Simulation summary

The neutral oxygen self-interstitial in Sn2GeSiO8 in Cmm2 (pure-element reservoirs, 24-atom supercell) was studied in PBEsol, where its E_form equals 2.42 eV.
Within PBEsol, the neutral germanium self-interstitial in Ge7Si3 in Cm (Si-rich environment, 30 atoms per supercell) is found to have an E_form of 3.03 eV.
A neutral tantalum monovacancy in zirconium tantalum boride (ZrTaB4) in P6/mmm (pure-element reservoirs, 24-atom supercell) was studied in LDA (remark: doubtful: it includes the strain energy of another functional's geometry), where its E_form equals 2.98 eV.
Within revPBE, a neutral aluminum monovacancy (4-fold site) in aluminum tin oxide (Al4SnO8) in C2/m (pure-element reservoirs, 26-atom supercell) (remark: doubtful: it includes the strain energy of another functional's geometry) is found to have an E_form of 11.71 eV.
Within PBEsol, a neutral O vacancy in Zr2N2O in P21/m (40-atom cell, from the pure elements) (remark: doubtful: it includes the strain energy of another functional's geometry) is found to have an E_form of 4.48 eV.
A neutral Si vacancy (site 1 of 2) in YSi2TaO8 in I-4m2 (36-atom cell, from the pure elements) was studied in PBEsol, where its E_form equals 10.96 eV.
A neutral silicon monovacancy (site 6 of 6) in Ge2Si3 in R3m (Ge-rich environment, 40 atoms per supercell) was studied in PBE, where its E_form equals 2.29 eV.
Within PET-MAD-S 1.6 (machine-learned potential), a neutral tungsten antisite on the silicon site in tetragonal WSi2 (-0.5% biaxial (001) strain, 27-atom supercell, W-rich conditions) is found to have an E_form of 2.55 eV.
Within r2SCAN+rVV10, the neutral copper interstitial in tantalum molybdenum selenide (TaMoSe4) in P-6m2 (pure-element reservoirs, 24-atom supercell) is found to have an E_form of 0.12 eV.
Within rSCAN, a neutral boron antisite on the phosphorus site (site 1 of 2) in AlB2As2P in P3m1 (pure-element reservoirs, 48-atom supercell) (remark: doubtful: it includes the strain energy of another functional's geometry) is found to have an E_form of 2.52 eV.
A neutral silicon antisite on the cobalt site in fluorite-type CoSi2 (Si-rich environment, 24 atoms per supercell) was studied in LDA, where its E_form equals 0.86 eV.
A neutral oxygen monovacancy (site 2 of 2) in barium oxide (BaO2) in Pnma (O-rich environment, 24 atoms per supercell) was studied in MACE-MPA-0 (machine-learned potential), where its E_form equals 0.99 eV.